DFT results

Crystal, Space group, System, Method, Remark, Result, experiment
SnZnO2, P3m1, at 10 GPa, GGA-PBE, -, volume per atom 13.7 A^3/atom, -
HfZrSe4, Pmmn, -, GGA-PBE, -, volume per atom 24.1 A^3/atom, -
CsI (caesium iodide), P63/mmc, at 1 GPa, PET-MAD-S 1.6 (machine-learned potential), -, bulk modulus 13 GPa, "CsI (cesium chloride, Pm-3m) at ambient pressure: bulk modulus = 12.9 GPa (single crystal, from stiffness constants)"
Al3PAs2, P3m1, +1% biaxial strain in the (0001) plane, WC, -, calculated Eg 1.31 eV, -
Ge2O3, P21/c, -, GGA-PBE, -, harmonic mean of the directional hole effective masses 1.969 m₀, -
Mo2GaC MAX phase, P63/mmc, -, PET-OMat-S (machine-learned potential), -, volume per atom 13.4 A^3/atom, -
alpha-gallium sesquioxide, R-3c, -, optB88-vdW, -, calculated Eg 2.89 eV, "band gap = 5.1 eV (α, corundum)"
AlBN2, P-4m2, +2.4% shear strain between [100] and [001], HSE, -, calculated Eg 4.39 eV, -
HfSnS4, P-4m2, -, PET-OMat-S (machine-learned potential), -, volume per atom 21.9 A^3/atom, -
MoVS2Se2, P-6m2, -, r2SCAN+rVV10, -, largest local magnetic moment (spin contribution) 1.076 μB, -
CaAgAs, P63/mmc, -, LDA, -, VRH shear modulus G 36.21 GPa; E_Hill 92.24 GPa; elastic stiffness c11 160.3 GPa; elastic stiffness c12 79.46 GPa; elastic stiffness c13 32.76 GPa; elastic stiffness c33 72.49 GPa, -
Ba2BiTaO6, Amm2, -, LDA, doubtful: it includes the strain energy of another functional's geometry, formation energy per atom -2.72 eV atom⁻¹, -
SnO, Pmn21, -, r2SCAN+rVV10, without LO-TO splitting, highest optical phonon frequency at Γ 527 cm⁻¹, -
Fe3Co2Pt, P4/mmm, -, GGA-PBEsol, -, formation energy per atom -0.06 eV atom⁻¹, -
NaIO2Cl2, Cmcm, -, SevenNet-0 (machine-learned potential), -, VRH shear modulus G 5.95 GPa; E_Hill 15.17 GPa; VRH Poisson's ratio 0.274; polycrystalline longitudinal sound velocity 2.532 km/s; transverse sound velocity vt of the polycrystalline aggregate 1.413 km/s; θD from elastic constants 163.6 K, -
VPtSi, F-43m, -, GGA-PBE, -, DOS within ~0.2 eV of EF 0.769 states/eV per atom; average vF 1.593 10⁵ m/s; spin polarisation in the vicinity of the Fermi level 96.71 %; largest local magnetic moment (spin contribution) 0.973 μB, -
half-Heusler titanium cobalt antimonide, F-43m, +1.2% biaxial strain in the (111) plane, GGA-PBE, -, length of lattice vector a 5.918 Å; ρ 7.326 g cm⁻³; average distance from each atom to its closest neighbor 2.526 Å; smallest first-neighbour distance of cobalt 2.515 Å; maximum first-shell Co–neighbour separation r_max 2.578 Å; out-of-plane strain ε⊥ for the (111) orientation -0.964 %, "unstrained TiCoSb (MgAgAs type (half-Heusler), F-43m): a = 5.872 Å"
SnSiO4, P21, "-1.5% biaxial strain in the (010) plane, other dimensions held", PBE0@PBE, -, calculated minimum direct band gap 5.148 eV, -
Ge5Si3, P3m1, +1% biaxial strain in the (0001) plane, LDA, without LO-TO splitting, highest optical phonon frequency at Γ 406 cm⁻¹, -
TlBiS2 (thallium bismuth disulfide), R-3m, -1.2% uniaxial strain along [11-20], PET-OMat-S (machine-learned potential), without LO-TO splitting, highest optical phonon frequency at Γ 238 cm⁻¹, -
NbC (columbium carbide), P-6m2, on the lattice of NbN, GGA-PBEsol, -, DOS within ~0.2 eV of EF 0.740 states/eV per atom; average vF 4.015 10⁵ m/s, -
HfTi3Si4, P21/m, -, GGA-PBEsol, -, formation energy per atom -0.86 eV atom⁻¹, -
Co2Ni2As3P, Pmm2, at 15 GPa, GGA-PBE, -, DOS within ~0.2 eV of EF 0.557 states/eV per atom, -
TiNb2Se6, R-3, -, LDA, -, minimum optical phonon frequency ω_min at the Γ point (imaginary modes negative) 107.8 cm⁻¹, -
FeAu2Ni4, R-3m, -, MACE-MPA-0 (machine-learned potential), -, VRH shear modulus G 56.26 GPa; E_Hill 151.7 GPa; elastic stiffness c11 265.5 GPa; elastic stiffness c12 145.9 GPa; elastic stiffness c13 107.6 GPa; elastic stiffness c33 250.8 GPa, -
YMn2Sb2, P-3m1, -, revPBE, -, DOS within ~0.2 eV of EF 0.620 states/eV per atom; largest local magnetic moment (spin contribution) 3.508 μB, -
ZrHfMo4N6, P-3m1, -, GGA-PBEsol, -, volume per atom 10.4 A^3/atom, -
SiGe, Cm, -, GFN1-xTB (tight binding), -, volume per atom 23.1 A^3/atom, -
zinc blende magnesium monosulfide, -, -, PET-OMat-S (machine-learned potential), -, VRH shear modulus G 19.60 GPa; E_Hill 52.58 GPa; elastic stiffness c11 70.28 GPa; elastic stiffness c12 47.80 GPa; elastic stiffness c44 28.43 GPa; VRH Poisson's ratio 0.342, -
MgTiO3 (magnesium titanium trioxide), P4mm, at 10 GPa, GW (G0W0@PBE), -, calculated Eg 4.09 eV, "MgTiO3 (geikielite, R-3) at ambient pressure: band gap = 3.7 eV"
cubic rubidium hexaiodostannate(IV), -, +1.2% biaxial strain in the (001) plane, GGA-PBE, -, ρ 4.128 g cm⁻³; average distance from each atom to its closest neighbor 3.191 Å; smallest first-neighbour distance of iodine 2.897 Å; maximum first-shell I–neighbour separation r_max 2.909 Å; out-of-plane strain ε⊥ for the (001) orientation -1.483 %, -
Pd4GeSi, Pmmn, at 2 GPa, r²SCAN, -, volume per atom 14.4 A^3/atom, -